Calculated properties

a shorted capacitor of polar (Pca21) Hf0.5Zr0.5O2 (001) between W(110) electrodes, 8 cation planes thick, ordered alloy, bcc W strained to fit the film, abrupt single-domain model, polarization counted from cubic fluorite, with Mg in place of all the outermost cations and 1 O removed for each outermost cation at its top interface, polarized away from the top interface / RPBE on r²SCAN+rVV10 geometries (remark: not checked against measurements; the film became distorted at an interface) / out-of-plane electric field in the film (negative if it opposes the polarization): -4.3 MV/cm